{"compound": "the reactant complex of the gas-phase protolysis RuO(NH2)2F2 + NH3 → RuO(NH2)3F + HF", "system": "singlet", "method": "ωB97X-D3(BJ)", "length of the Ru–F bond that is cleaved in the reaction [Å]": 1.90, "MBO(Ru–F) for the bond broken during the reaction": 0.73, "length of the H–N bond that is cleaved in the reaction [Å]": 1.02, "MBO(H–N) for the bond broken during the reaction": 0.98, "d(Ru–N) for the bond formed by the reaction [Å]": 4.10, "MBO of the Ru–N bond that forms in the reaction": 0.00}
{"compound": "product complex for the gas-phase ligand-exchange reaction RuOF4 + Al(C2H5)3 → RuO(C2H5)F3 + Al(C2H5)2F", "system": "spin-zero state", "method": "ωB97X-D3(BJ)", "length of the Ru–F bond that is cleaved in the reaction [Å]": 2.16, "MBO(Ru–F) for the bond broken during the reaction": 0.35, "length of the Al–C bond that is cleaved in the reaction [Å]": 3.52, "MBO(Al–C) for the bond broken during the reaction": 0.00, "d(Ru–C) for the bond formed by the reaction [Å]": 2.09, "MBO of the Ru–C bond that forms in the reaction": 0.93}
{"compound": "gas-phase ligand-exchange reaction RuHF4 + AlH3 → RuH2F3 + AlH2F", "method": "ωB97X-D3(BJ)", "d(Ru-F) for the reacting bond of reactant 1 [Å]": 1.83, "Mayer bond order of the first reactant's reacting ruthenium–fluorine bond": 0.88, "Hirshfeld charge of Ru in the first reactant [e]": 0.88, "second reactant's reacting Al–H bond length [Å]": 1.59, "BO_Mayer(Al–H) of the reacting bond in reactant 2": 0.95, "Hirshfeld partial charge on the Al atom of the second reactant [e]": 0.49}
{"compound": "gas-phase conversion of RuH2(O)F2 to RuH3(O)F via protonolysis by H2 with release of HF", "method": "ωB97X-D3(BJ)", "remark": "a species has a lower, rearranged form", "d(Ru-F) for the reacting bond of reactant 1 [Å]": 1.87, "Mayer bond order of the first reactant's reacting ruthenium–fluorine bond": 0.75, "Hirshfeld charge of Ru in the first reactant [e]": 0.75}